Task: estimate the r2SCAN+U result for SrFe(SeO₄)₂ (P1̄).
Answer: electric field gradient (EFG) V_zz at strontium nuclei 0.82 ×10²¹ V/m², EFG asymmetry parameter η at the Sr site 0.70, absolute value of eQV_zz/h at the strontium nucleus 6.04 MHz, maximum strontium nuclear quadrupole resonance (NQR) frequency 0.966 MHz, electric field gradient (EFG) V_zz at iron nuclei 20.3 ×10²¹ V/m² and EFG asymmetry parameter η at the Fe site 0.01

Task: estimate the r²SCAN result for olivine-type NaErGeO₄.
Answer: b-axis hole mass m_h,b 1.5 m_0 and hole mass parallel to the c-axis 5.0 m_0

Q: What does r2SCAN+rVV10 shifted to the HSE06 gap give for YAuSnSe₃ (Pnma)?
A: The refractive index n (λ → ∞) is 3.31, the electronic contribution to the dielectric constant is 11.0, the n at 589 nm is 4.16, the Δn (long-wavelength limit) is 0.127, the birefringence value (Δn) at λ = 589 nm is 0.411 and the direct absorption onset at α = 1 μm⁻¹ is 1.58 eV.

Task: estimate the r2SCAN+rVV10 result for Rb₂PbThSe₄ (P2/m).
Answer: elastic constant C46 9.9 GPa

Task: estimate the r²SCAN result for Ba2Cu2PuS5 (C2/m).
Answer: splitting between the top valence band and the next same-spin band 0.01 eV

Task: estimate the r²SCAN result for Sr₃Zn₃In₂ (Cmcm).
Answer: ε′(633 nm) -5.7 and imaginary part of the dielectric function at 633 nm 17

Task: estimate the r²SCAN result for Ba₂In₃Ge₂ (C2/m).
Answer: elastic constant C11 63.4 GPa, elastic constant C12 25.3 GPa, elastic constant C13 17.5 GPa, elastic constant C22 60.7 GPa, elastic constant C23 21.5 GPa and elastic constant C33 67.2 GPa

Task: estimate the r²SCAN result for RbTh₂(PO₄)₃ (C2/c).
Answer: rubidium 4p occupation number per atom 6.0, normalized first moment of the occupied Rb 4p projected density of states about the VBM -7.98 eV, thorium 6d occupation number per atom 1.3, normalized first moment of the occupied Th 6d projected density of states about the VBM -3.74 eV, thorium 5f occupation number per atom 0.5 and normalized first moment of the occupied Th 5f projected density of states about the VBM -2.41 eV

Task: estimate the r2SCAN+rVV10 result for BiGe2Te4 (Cmcm).
Answer: lightness (L*) 85, CIELAB red-green coordinate a* 0.00, CIELAB b* 1 and CIELAB chroma C* 1

Q: What does r²SCAN give for Hf₂TaRh (P4/mmm)?
A: The imaginary part of the interband dielectric function at 0.5 eV is 85, the imaginary part of the interband dielectric function at 0.75 eV is 62, the imaginary part of the interband dielectric function at 1 eV is 47, the imaginary part of the interband dielectric function at 1.25 eV is 33, the imaginary part of the interband dielectric function at 1.5 eV is 28 and the imaginary part of the interband dielectric function at 2 eV is 17.

Task: estimate the r2SCAN+rVV10 result for C₁₃H₁₁FO₄ (P1̄).
Answer: Pugh's ductility index (B/G) 2.12, compressional wave velocity 3.77 km s⁻¹, v_t 2.03 km s⁻¹, Debye sound velocity v_D 2.27 km s⁻¹, Debye temperature (Θ_D) 320 K and κ_L,min 0.98 W m-1 K-1

Task: estimate the r²SCAN result for Y₃Al₃Sn₂ (Cmcm).
Answer: imaginary part of the interband dielectric function at 0.5 eV 60, imaginary part of the interband dielectric function at 0.75 eV 49, imaginary part of the interband dielectric function at 1 eV 32, imaginary part of the interband dielectric function at 1.25 eV 26, imaginary part of the interband dielectric function at 1.5 eV 20 and imaginary part of the interband dielectric function at 2 eV 20

Q: What does r2SCAN+U give for MnSbO₄ (Cm)?
A: The magnetic moment per atom is 0.67 μ_B/atom.

Task: estimate the r2SCAN+U result for K3Ni2PaO6 (C2/m).
Answer: conduction-band effective mass 31.00 m_0

Q: What does r²SCAN give for Na₂LiRhH₆ (P3̄m1)?
A: The absolute value of eQV_zz/h at the hydrogen nucleus is 0.068 MHz and the maximum hydrogen nuclear quadrupole resonance (NQR) frequency is 0.054 MHz.

Q: What does r²SCAN give for RbLiMoO₄ (Cc)?
A: The Pugh's ductility index (B/G) is 1.70, the compressional wave velocity is 3.59 km s⁻¹, the v_t is 2.06 km s⁻¹, the Debye sound velocity v_D is 2.29 km s⁻¹, the Debye temperature (Θ_D) is 258 K and the κ_L,min is 0.61 W m-1 K-1.